DFT results

rutile SnO2 (P42/mnm), Al on Sn's site next to Al on Sn's site, charge -1, spin 1/2, about Cs symmetry, nucleus: Sn with 6 O at 2.05 to 2.10 Å, 4.69 Å from the atom with the most spin, mean of 2 alike by HSE06 (remark: the isotropic part lacks core polarization) => ¹¹⁹Sn isotropic hyperfine parameter 12.5 MHz, A_dip(¹¹⁹Sn) (A∥ = A_iso + 2A_dip) -1.18 MHz